Task: estimate the HSE06 result for the Al_Zn-Sn_Ga associate in Ga1 In1 O4 Zn1 in P2/m (long-range-ordered alloy).
Answer: binding energy (positive if they attract) (Fermi level at the valence band's top) -0.34 eV, binding energy (positive if they attract) (Fermi level at mid-gap) -0.34 eV, binding energy (positive if they attract) (Fermi level at the conduction band's bottom) -0.34 eV and binding energy (positive if they attract) (between neutral defects) -0.34 eV